First-principles data

With r2SCAN meta-GGA, we obtain for rhombohedral Ta2NbAg6 (R-3m) a formation energy of 0.32 eV/atom.

With MACE-MPA-0 (machine-learned potential), we obtain for Zr substituting for La (Zr_La) in tetragonal LaCoC (P42/mmc) (substitution level 1/8) a substitutional energy of -0.24 eV.

With DFT (PBEsol), we obtain for monoclinic ordered Ir2Si0.75Ge0.25 (Pm) a mean atomic volume of 13.5 A^3/atom.

Calculations on a cubic ZrCu2Ga(110) slab (Fm-3m) (8.7 Å thick) with r2SCAN meta-GGA yield a surface energy per unit area of 1.71 J/m².